Ca3ZnGe5O14 (P321) by r2SCAN meta-GGA => average Ca Bader charge 1.66 e, average Zn Bader charge 1.39 e, average Ge Bader charge 2.45 e, average O Bader charge -1.33 e
Au2Rh2Zn3 (No. 166) by r2SCAN meta-GGA => average Rh Bader charge -0.41 e, average Au Bader charge -0.39 e, average Zn Bader charge 0.53 e
Au5RuZn6 (No. 65) by r2SCAN meta-GGA => Fermi-level density of states 0.34 per eV per atom
InScTe3Zn (No. 11) by r2SCAN+rVV10 => effective electron mass at 6° to the [10−1] direction 0.42 m0, electron effective mass along the b axis 0.46 m0, effective electron mass at 21° to the [101] direction 1.4 m0